r²SCAN on r²SCAN+rVV10 geometries gives one N2 molecule in Si30B8O72 glass (a borosilicate with cation ratio B:Si = 4:15) (at one cell's lowest site, centred 3.52 Å from the nearest atom of the undisturbed glass, closest contact N to O 3.24 Å) (remark: not checked against measurements; the glass is a bond-switching model) an E_sol (vs. free gas, < 0 if bound) of -0.11 eV.

PBEsol on r²SCAN geometries gives Ge_C in HfC in Fm-3m (rich limits set by the pure elements or spontaneous vacancies, ignoring other compounds) (remark: not checked against measurements) a Ge impurity formation energy in the Hf-rich limit, referenced to bulk Ge of 1.97 eV and a Ge impurity formation energy in the C-rich limit, referenced to bulk Ge of 3.19 eV.